{"formula": "Sr₂Cu₂O₅", "sg": "Pbam", "case": "at a temperature of 300 K", "xc": "r2SCAN meta-GGA", "a-axis lattice thermal conductivity of a single 100 nm grain [W/(m K)]": 2.3, "phonon thermal conductivity in the b direction inside one 100 nm grain [W/(m K)]": 2.1, "grain-interior phonon thermal conductivity parallel to c at 100 nm grain size [W/(m K)]": 3.0}
{"formula": "LiBa₂AlS₄", "sg": "P2₁/m", "case": "at a temperature of 300 K", "xc": "r2SCAN+rVV10", "a-axis lattice thermal conductivity of a single 100 nm grain [W/(m K)]": 0.85, "phonon thermal conductivity in the b direction inside one 100 nm grain [W/(m K)]": 1.1, "grain-interior phonon thermal conductivity parallel to c at 100 nm grain size [W/(m K)]": 1.1}
{"formula": "Zn3Se2S", "sg": "Cc", "case": "at 300 K", "xc": "r2SCAN meta-GGA", "a-axis lattice thermal conductivity of a single 100 nm grain [W/(m K)]": 6.0, "phonon thermal conductivity in the b direction inside one 100 nm grain [W/(m K)]": 5.3, "grain-interior phonon thermal conductivity parallel to c at 100 nm grain size [W/(m K)]": 5.8}
{"formula": "K₂Co₃V₂O₈(OH)₂", "sg": "C2/m", "case": "at a temperature of 300 K", "xc": "r2SCAN+U", "a-axis lattice thermal conductivity of a single 100 nm grain [W/(m K)]": 1.4, "phonon thermal conductivity in the b direction inside one 100 nm grain [W/(m K)]": 3.0, "grain-interior phonon thermal conductivity parallel to c at 100 nm grain size [W/(m K)]": 3.2}
{"formula": "CaB₄S₇", "sg": "Pmn2₁", "case": "at a temperature of 300 K", "xc": "r2SCAN meta-GGA", "a-axis lattice thermal conductivity of a single 100 nm grain [W/(m K)]": 1.3, "phonon thermal conductivity in the b direction inside one 100 nm grain [W/(m K)]": 2.4, "grain-interior phonon thermal conductivity parallel to c at 100 nm grain size [W/(m K)]": 3.1}
{"formula": "FeGaIrO₆", "sg": "P-31c", "case": "at a temperature of 300 K", "xc": "r2SCAN+U", "a-axis lattice thermal conductivity of a single 100 nm grain [W/(m K)]": 4.4, "phonon thermal conductivity in the b direction inside one 100 nm grain [W/(m K)]": 4.4, "grain-interior phonon thermal conductivity parallel to c at 100 nm grain size [W/(m K)]": 3.7}
{"formula": "ZnMnIn₄S₈", "sg": "Cm", "case": "at a temperature of 300 K", "xc": "r2SCAN+rVV10", "a-axis lattice thermal conductivity of a single 100 nm grain [W/(m K)]": 0.70, "phonon thermal conductivity in the b direction inside one 100 nm grain [W/(m K)]": 4.5, "grain-interior phonon thermal conductivity parallel to c at 100 nm grain size [W/(m K)]": 3.9}
{"formula": "CoFeTa4O12", "sg": "Cmmm", "case": "at 300 K", "xc": "r2SCAN+U", "a-axis lattice thermal conductivity of a single 100 nm grain [W/(m K)]": 4.7, "phonon thermal conductivity in the b direction inside one 100 nm grain [W/(m K)]": 4.6, "grain-interior phonon thermal conductivity parallel to c at 100 nm grain size [W/(m K)]": 3.7}
{"formula": "sigma-Ni2P2O7", "sg": "P21/c", "case": "at 600 K", "xc": "r2SCAN+U", "a-axis lattice thermal conductivity of a single 100 nm grain [W/(m K)]": 1.9, "phonon thermal conductivity in the b direction inside one 100 nm grain [W/(m K)]": 1.8, "grain-interior phonon thermal conductivity parallel to c at 100 nm grain size [W/(m K)]": 1.8}
{"formula": "CaFe2Si4O12", "sg": "C2", "case": "at 600 K", "xc": "r2SCAN+U", "a-axis lattice thermal conductivity of a single 100 nm grain [W/(m K)]": 2.4, "phonon thermal conductivity in the b direction inside one 100 nm grain [W/(m K)]": 2.2, "grain-interior phonon thermal conductivity parallel to c at 100 nm grain size [W/(m K)]": 3.5}
{"formula": "CuIn5Se4S4", "sg": "P-42m", "case": "at 300 K", "xc": "r2SCAN+rVV10", "a-axis lattice thermal conductivity of a single 100 nm grain [W/(m K)]": 2.5, "phonon thermal conductivity in the b direction inside one 100 nm grain [W/(m K)]": 2.5, "grain-interior phonon thermal conductivity parallel to c at 100 nm grain size [W/(m K)]": 1.6}
{"formula": "YTeF", "sg": "P4/nmm", "case": "at a temperature of 300 K", "xc": "r2SCAN+rVV10", "a-axis lattice thermal conductivity of a single 100 nm grain [W/(m K)]": 2.1, "phonon thermal conductivity in the b direction inside one 100 nm grain [W/(m K)]": 2.1, "grain-interior phonon thermal conductivity parallel to c at 100 nm grain size [W/(m K)]": 0.88}